Simulation summary

Calculations on a neutral Cu-on-Cr antisite in CuZnCr4S8 in I-4m2 (28-atom cell, from the pure elements) with DFT (r2SCAN) (remark: doubtful: it includes the strain energy of another functional's geometry) yield a defect formation enthalpy ΔH_f of 2.87 eV.

With DFT (PBEsol), we obtain for a neutral vacancy on the Sr sublattice (V_Sr) (14-fold site) in Sr5Ga2Sb in Fmmm (32-atom cell, from the pure elements) a defect formation enthalpy ΔH_f of 0.98 eV.